{"formula": "gas-phase reaction cyclo[C(CH2CH3)(SiH3)CHCHCHCH] → cyclo[CH(CH2CH3)CHCHCHCH] + SiH2", "xc": "transition-state theory on PBE0-D3(BJ) with Lindemann falloff", "remark": "the same calculation in ωB97M-V missed its lab check on main-group rates", "log10 of the rate constant in s⁻¹ (300 °C, in 100 Pa of N2)": -10.5}
{"formula": "ionizing collision of an electron with a free AsHF molecule producing AsF + H⁺ + 2e", "xc": "B2GP-PLYP-D3(BJ)//ωB97X-D3(BJ)", "remark": "not checked against measurements", "thermochemical threshold energy at 0 K [eV]": 16.28}
{"formula": "Sr/Hf co-substituted wurtzite AlN with cation-site fractions of 4.17% Sr and 4.17% Hf", "case": "cell and ions relaxed to zero stress, one Al44Sr2Hf2N48 SQS cell, single ferroelectric domain", "xc": "r2SCAN+rVV10", "remark": "not checked against measurements", "piezoelectric constant e33 [C/m²]": 1.70, "piezoelectric constant e31 [C/m²]": -0.59, "piezoelectric constant e15 [C/m²]": -0.35, "piezoelectric constant e31,f of a clamped film [C/m²]": -1.17}
{"formula": "amorphous HfO2 surface bearing 6.7 OH groups per nm²", "case": "reaction O-H* + Hf(NMe2)4 → O-Hf(NMe2)3* + HNMe2 (Hf(NMe2)4 = tetrakis(dimethylamido)hafnium) at a full inhibitor layer of (diethylamino)trimethylsilane (bound by SiMe3(NEt2) + H* → SiC3H9* + C4H11N; 2.5 per nm²), less one molecule per cell,, surface cell area 1.19 nm²", "xc": "optB88-vdW//r2SCAN+rVV10", "remark": "not checked against measurements; from a constrained structure, not a true saddle; one patch of a glass that a learned potential made; the top may be a constrained point on the way into the layer", "transition-state energy (relative to the separated reactants) [eV]": -1.02, "shift of the transition-state energy by the inhibitor (inhibited less uninhibited surface, each at its best site) [eV]": 0.99}
{"formula": "the gas-phase reaction HfEt4 → HfHEt3 + C2H4", "xc": "transition-state theory on ωB97M(2)//PBE0-D3(BJ)", "remark": "not checked against measurements; the saddle lies below the separated products", "log10 of the high-pressure rate constant in s⁻¹ (200 °C)": -0.5, "log10 of the high-pressure rate constant in s⁻¹ (300 °C)": 1.7, "log10 of the high-pressure rate constant in s⁻¹ (400 °C)": 3.3}
{"formula": "CCN adsorbed on the Ir(111) surface", "xc": "RPBE//rev-vdW-DF2", "remark": "the same calculation in rev-vdW-DF2 missed its lab check", "formation energy (against CH4(g), NH3(g) and H2(g)) [eV]": 4.20}
{"formula": "cleavage of hydrogen from surface-bound CH3N(CH3)CH2CHN(CH3)CH3, with CH3N(CH3)CH2CHN(CH2)CH3 and H both staying adsorbed, on NiSi2(111) terminated by silicon", "xc": "RPBE//rev-vdW-DF2", "remark": "not checked against measurements", "reaction energy (each species adsorbed separately) [eV]": 0.14}
{"formula": "an isolated pair of neutral Cl and Ba atoms", "case": "lowest electronic state found, relative to the separate atoms", "xc": "scalar-relativistic LDA", "remark": "not checked against measurements", "interaction energy (2 Å apart) [eV]": -1.218, "interaction energy (2.2 Å apart) [eV]": -3.826}
{"formula": "adlayer of ScCp on Al/Sc-terminated Al3Sc(111)", "case": "supercell area of 2.03 nm²", "xc": "optB88-vdW//rev-vdW-DF2", "remark": "not checked against measurements; the surface itself rearranges; at best metastable in rev-vdW-DF2", "mean formation energy per adsorbate (4.9 per nm², against Sc(s), CH4(g) and H2(g)) [eV]": 3.97}
{"formula": "CoSi2 (cobalt disilicide)", "case": "close-packed B-type step (triangular microfacet) on the (111) surface, fluorite structure, unreconstructed, full Si-Co-Si trilayer termination, stoichiometric single-layer step on vicinal (221), terrace width 10.8 Å, most stable edge in PBEsol at midpoint chemical potentials, lowest-coordinated edge atom 6-fold Co", "xc": "PBEsol", "lowering of the step energy by relaxation (per period) [meV]": 29, "number of missing neighbours per period (within 2.76 Å, beyond the terraces')": 1.33, "step period [Å]": 3.76, "step height [Å]": 3.07}
{"formula": "isolated Be⁰–N⁰ atom pair", "case": "lowest state found, positive when the dipole vector (− to +) points toward N", "xc": "scalar-relativistic r2SCAN", "dipole moment (0.6 Å apart) [D]": 1.68, "dipole moment (0.7 Å apart) [D]": 1.18, "dipole moment (0.8 Å apart) [D]": -3.40, "dipole moment (0.9 Å apart) [D]": -3.96, "dipole moment (1 Å apart) [D]": -4.19, "dipole moment (1.1 Å apart) [D]": -4.46}
{"formula": "Au(111) with a terrace Cl coverage of 0.9 nm⁻²", "case": "etch step *AuCl + *Cl → AuCl2(g) (the Au is an adatom, and takes Cl from the terrace), 1.16 nm² supercell", "xc": "rev-vdW-DF2//r2SCAN+rVV10", "remark": "not checked against measurements", "reaction energy (to the adsorbed products, before desorption) [eV]": -0.52}
{"formula": "*IrCl(CO)3 + *H → *Ir(CO)3 + *HCl on the mixed Al/Ir-terminated IrAl(110) surface", "xc": "harmonic transition-state theory on RPBE//rev-vdW-DF2", "remark": "an earlier saddle may be higher", "log10 of the forward rate constant in s⁻¹ (200 °C, per site at unit coverages)": 7.2, "log10 of the forward rate constant in s⁻¹ (300 °C, per site at unit coverages)": 8.4, "log10 of the forward rate constant in s⁻¹ (400 °C, per site at unit coverages)": 9.2, "log10 of the backward rate constant in s⁻¹ (300 °C, per site at unit coverages)": 9.4}
{"formula": "gaseous TeH(SiMe3)⁺", "case": "doublet, cation of: hydrido(trimethylsilyl)tellurium", "xc": "ωB97X-D3(BJ)", "Te-H distance (center to ligand) [Å]": 1.656, "Te-Si distance [Å]": 2.615, "H-Te-Si angle [degrees]": 93}
{"formula": "RuO(acac)/Ru(10-15)", "case": "acac: acetylacetonate", "xc": "RPBE//rev-vdW-DF2", "remark": "the same calculation in rev-vdW-DF2 missed its lab check", "formation energy (against Ru(s), CH4(g), H2O(g) and H2(g)) [eV]": 5.66}
{"formula": "the gas-phase ligand exchange Rh(C2H4)2Cp + AlH3 → RhH(C2H4)2 + AlH2Cp", "xc": "ωB97X-D3(BJ)", "Rh-H distance (new bond in the first product) [Å]": 1.50, "Rh-H Mayer bond order (new bond in the first product)": 0.97, "Hirshfeld charge on the Rh in the first product [e]": 0.31, "Al-C distance (new bond in the second product) [Å]": 2.23, "Al-C Mayer bond order (new bond in the second product)": 1.88, "Hirshfeld charge on the Al in the second product [e]": 0.40}
{"formula": "hydrogenated amorphous silicon carbon nitride (SiCN:H) with 39 at.% H (model composition Si36N22C28H54)", "case": "reaction Si-H + HBr → Si-Br + H2 of one molecule with one Si-H bond, one representative 1.49 Å bond, attacked Si coordinated by 2 H and 2 C, leaving H by 1 Si", "xc": "r2SCAN on r2SCAN+rVV10 geometries", "remark": "barely checked against measurements; the glass is a bond-switching model; probably about 0.2 eV too low, to judge by coupled cluster on molecules", "transition-state energy (relative to the free gas and the empty glass) [eV]": 1.30, "activation barrier (from the molecule's lowest state beside the bond) [eV]": 1.38}
{"formula": "bare W(110) as against amorphous SiO2 with 4.1 × 10¹⁴ OH/cm²", "case": "initial uptake of Hf(NO3)4 after the inhibitor acetylacetone (enol) (100 Pa; a full layer wherever it stays), P_prec = 10 Pa", "xc": "transition-state theory on rev-vdW-DF2//r2SCAN+rVV10 (no better than guessing on published processes)", "remark": "this method missed its lab check on sticking probabilities; first steps on ideal surfaces, not a film's selectivity; one patch of a glass that a learned potential made; the slab has a lower form; this approach missed its lab check on selectivity; uptake on W(110) may be too high", "log10 of the uptake rate on W(110) over that on SiO2 (150 °C)": 4.7, "log10 of the uptake rate on W(110) over that on SiO2 (250 °C)": 5.0, "log10 of the uptake rate on W(110) over that on SiO2 (350 °C)": 5.2}
{"formula": "(100) silicon with a 2×1 dimer reconstruction and every dimer atom singly H-terminated", "case": "etch step (*Si)2(*SiH)SiH + H(g) → (*Si)(*SiH)SiH2 + *Si (H• breaking the Si-Si back bond; doped with As; As in place of a subsurface Si, two bonds from the site), cell area 1.18 nm²", "xc": "r2SCAN+rVV10", "remark": "a state is metallic, and so sensitive to the k-mesh; for very heavy doping, and the dopant's effect is uncertain by about 0.1 eV", "zero-point correction to the reaction energy (from the separated reactants to the product) [eV]": 0.19}
{"formula": "bare Rh(111) facet", "case": "reaction B2H6 → H* + B2H5* (dissociative adsorption), 0.99 nm² supercell", "xc": "RPBE//r2SCAN+rVV10", "remark": "not checked against measurements; its electronic state is in doubt; other bonds change too; r2SCAN+rVV10's magnetism here may be an artefact", "reaction energy (from the separated reactants to the product) [eV]": -0.88}
{"formula": "N dangling bond (backed by two Si) with O in place of the N near the interface of nitrided SiO2 on Si(001)", "case": "2.0 Å from interface 2 on the amorphous SiO2 side", "xc": "HSE06", "remark": "one site in one model; not checked against measurements", "passivation reaction energy (negative if exothermic) exchanging atoms with O2 molecules and N2 molecules (Fermi level at mid-gap of Si) [eV]": -4.47}
{"formula": "the reaction Mo(C6H6)(NH3)* → Mo(NH3)* + C6H6* on Mo/N-terminated β-Mo2N(001)", "xc": "harmonic transition-state theory on optB88-vdW//rev-vdW-DF2", "remark": "the same calculation in rev-vdW-DF2 missed its lab check on barriers; close to its periodic image, so may depend on the cell's size", "log10 of the forward rate constant in s⁻¹ (200 °C)": 5.9, "log10 of the forward rate constant in s⁻¹ (300 °C)": 7.3, "log10 of the forward rate constant in s⁻¹ (400 °C)": 8.2}
{"formula": "exchange reaction MoI4(g) + Al(CH3)2Cl(g) → MoClI3(g) + Al(CH3)2I(g)", "xc": "ωB97M-V//ωB97X-D3(BJ)", "remark": "not checked against measurements", "reaction enthalpy at 298 K [kJ/mol]": 18.1, "Gibbs energy of reaction at 100 °C and 1 bar [kJ/mol]": 11.6, "Gibbs energy of reaction at 200 °C and 1 bar [kJ/mol]": 9.6, "Gibbs energy of reaction at 300 °C and 1 bar [kJ/mol]": 7.7, "Gibbs energy of reaction at 400 °C and 1 bar [kJ/mol]": 5.7}
{"formula": "YNi4Si", "sg": "No. 65", "case": "at the r2SCAN equilibrium geometry, lattice constants ordered c < a < b", "xc": "HSE06", "mean Fermi velocity [×10⁵ m/s]": 6.05}